When a (001) film of TiMoAl4 (about 12 Å thick ({001} on the underlying tetragonal axes), with Nb for the outermost Ti) is calculated with PBEsol, the electronic DOS in a window of about ±0.2 eV centered on the Fermi energy is 0.715 states/eV per atom.
We ran HSE06 on a 2D form of rhombohedral Li<sub>2</sub>OsCl<sub>6</sub> (R-3, #148) (layer count 2) and found that its maximum spin magnetic moment on a single atom is 1.423 μ_B.
When tetragonal copper zinc tin sulphide (Cu<sub>2</sub>ZnSnS<sub>4</sub>) (P-42c, #112) is calculated with r2SCAN, the cell parameter a is 5.414 angstrom and the c-axis lattice parameter is 10.82 angstrom.
We ran PBEsol on orthorhombic InAlBP<sub>3</sub> (Imm2, #44) (remark: without LO-TO splitting) and found that its highest phonon wavenumber at q = 0 (without LO–TO splitting) is 621 cm^-1.
We ran r2SCAN on a (110)-oriented film of TiCoNiCu (~8 Å thick, outermost Cu replaced by Al) (remark: doubtful: the cells may be in different spin or electronic states, so their differences needn't come from the stated change) and found that its work function φ is 4.62 eV.
We ran r2SCAN on Sb substituting for S (site 1 of 2) in a sheet of Zr3S5Te (1 in 20) and found that its work function φ is 5.93 eV.
We ran PBEsol on a (101) slab of tetragonal Ba<sub>3</sub>Ni<sub>2</sub>O<sub>6</sub> (I4/mmm, #139) (3.8 Å thick film) and found that its surface energy is 0.71 J m-2.
We ran r2SCAN on the (010) surface of RuIrO4 (Cmmm) (9.5 Å film) and found that its ⟨d<sub>NN</sub>⟩ is 1.944 angstrom, its extent of the slab's atomic coordinates along the surface normal is 8.784 angstrom and its shortest interatomic contact is 1.878 angstrom.
When rhombohedral MgInAsSe (R3m, #160) is calculated with HSE06, the cell parameter a is 4.271 angstrom, the c-axis lattice parameter is 20.98 angstrom, the volumetric mass density is 4.404 g/cm³, the ⟨d<sub>NN</sub>⟩ is 2.608 angstrom and the mean Mg–neighbor distance (4 nearest neighbors) is 2.607 angstrom.
We ran optB88-vdW on a neutral selenium vacancy defect (site 2 of 3) in trigonal Zn<sub>8</sub>S<sub>4</sub>Se<sub>3</sub>Te (P3m1, #156) (pure-element reservoirs, 48-atom supercell) (remark: doubtful: it includes the strain energy of another functional's geometry) and found that its ΔE<sub>f</sub> is 3.25 eV.
We ran PBEsol on tetragonal germanium ditelluride (GeTe<sub>2</sub>) (P4<sub>1</sub>2<sub>1</sub>2, #92) and found that its volume is 31.0 Å^3/atom.
We ran PBEsol on Y substituting for Ca in cubic CaSiO3 perovskite (Pm-3m) (7.14% Y) (remark: doubtful: the cell's symmetry or starting geometry may have kept it from a lower structure) and found that its calculated widest DOS gap near the Fermi level E<sub>F</sub> is 3.812 eV.
We ran r²SCAN+rVV10 on K2AuI2Br3 (P1) (remark: doubtful) and found that its electron effective mass m* is 0.25 m_e.
When a (11-20) slab of trigonal Si<sub>4</sub>CGe<sub>3</sub> (P3m1, #156) (3.7 Å thick film) is calculated with vdW-DF2, the calculated lowest direct bandgap is 0.731 eV.
We ran PBEsol on a (110) slab of tetragonal MgZr<sub>2</sub>Pt (P4mm, #99) (4.7 Å thick film) and found that its electronic DOS in a window of about ±0.2 eV centered on the Fermi energy is 1.182 states/eV per atom.
When a neutral calcium vacancy defect in tetragonal Ca<sub>2</sub>AgIn<sub>8</sub> (P4/mmm, #123) (33-atom supercell) is calculated with HSE06, the electronic DOS in a window of about ±0.4 eV centered on the Fermi energy is 0.376 states/eV per atom.
We ran HSEsol on the (10-10) surface of AuCuSn2 (P-3m1) (3.7 Å film) (remark: doubtful: it includes the strain energy of another functional's geometry) and found that its surface energy is 0.67 J m-2.
We ran MACE-MPA-0 (machine-learned potential) on a neutral titanium-on-platinum antisite defect (site 2 of 4) in tetragonal Ti<sub>2</sub>Pt<sub>9</sub>Ge (P4/mmm, #123) (pure-element reservoirs, 24-atom supercell) and found that its ΔE<sub>f</sub> is -0.07 eV.
We ran optPBE-vdW on monoclinic BaCuSn (C2/m, #12) and found that its E<sub>form</sub> is -0.45 eV per atom.
When a (100) slab of tetragonal BaRhPtIn<sub>2</sub> (P4/nmm, #129) (9.3 Å thick film) is calculated with PBEsol, the electronic DOS in a window of about ±0.2 eV centered on the Fermi energy is 0.459 states/eV per atom.
When a neutral strontium vacancy defect (12-fold site) in trigonal tristrontium diphosphide (Sr<sub>3</sub>P<sub>2</sub>) (P-3m1, #164) (30-atom supercell) is calculated with r2SCAN (remark: doubtful: it relaxed to a cell whose proportions differ from the given one's by over 8%), the net μ<sub>spin</sub> per cell is 1.221 μ_B and the maximum spin magnetic moment on a single atom is 0.061 μ_B.
When a sheet of HfSe3 (P21/m) (2 layers) is calculated with HSE06+D3, the ⟨d<sub>NN</sub>⟩ is 2.519 angstrom, the thickness t measured between outermost atomic centres is 15.68 angstrom and the average layer-to-layer distance is 9.540 angstrom.
We ran PBEsol+D3(BJ) on a neutral oxygen vacancy defect (site 2 of 8) in monoclinic Sr<sub>3</sub>CaSn<sub>4</sub>O<sub>12</sub> (Pm, #6) (pure-element reservoirs, 40-atom supercell) (remark: doubtful: it includes the strain energy of another functional's geometry) and found that its ΔE<sub>f</sub> is 4.48 eV.
When tetragonal CaRhN (P4/mmm, #123) is calculated with r2SCAN, the electronic DOS in a window of about ±0.2 eV centered on the Fermi energy is 0.396 states/eV per atom and the ⟨v<sub>F</sub>⟩ is 6.919 10⁵ m/s.
When NiCo2Pt (P3m1) is calculated with HSE12s, the calculated bandgap is 0.00 eV.
We ran HSE12 on a neutral copper vacancy defect in cubic ScNi<sub>4</sub>Cu (F-43m, #216) (24-atom supercell) and found that its electronic DOS in a window of about ±0.4 eV centered on the Fermi energy is 0.480 states/eV per atom.
When a (100) slab of tetragonal Pb<sub>4</sub>SnS<sub>5</sub> (I4/m, #87) (9.3 Å thick film) is calculated with r²SCAN+rVV10 (remark: doubtful: the cells may differ in a second way, such as a distortion that only some of them made, so their differences needn't come from the stated change), the calculated lowest direct bandgap is 1.292 eV.
We ran SevenNet-l3i5 (machine-learned potential) on sodium replacing zirconium in tetragonal ZrMnGa<sub>5</sub> (P4/mmm, #123) (1 out of 4) and found that its ΔE<sub>sub</sub> is 1.58 eV.
When a neutral tellurium vacancy defect (site 4 of 5) in orthorhombic Mg<sub>2</sub>Cd<sub>4</sub>SeTe<sub>5</sub> (Pmm2, #25) (pure-element reservoirs, 24-atom supercell) is calculated with PBEsol+D3(BJ) (remark: doubtful: it includes the strain energy of another functional's geometry), the ΔE<sub>f</sub> is 3.06 eV.
We ran HSE06 on a neutral arsenic vacancy defect (site 2 of 2) in monoclinic In<sub>3</sub>PAsSb (Pm, #6) (pure-element reservoirs, 24-atom supercell) (remark: doubtful: it includes the strain energy of another functional's geometry) and found that its ΔE<sub>f</sub> is 2.71 eV.
We ran PBEsol on a (110) slab of orthorhombic Cs<sub>2</sub>Pd<sub>3</sub>S<sub>4</sub> (Fmmm, #69) (5.4 Å thick film) and found that its CBM depth below vacuum is 3.15 eV.
We ran PBEsol on trigonal TaNb<sub>2</sub>MoCo<sub>8</sub> (P3m1, #156) and found that its electronic DOS in a window of about ±0.4 eV centered on the Fermi energy is 1.492 states/eV per atom, its spin polarization near E<sub>F</sub> is -4.50 % and its maximum spin magnetic moment on a single atom is 0.454 μ_B.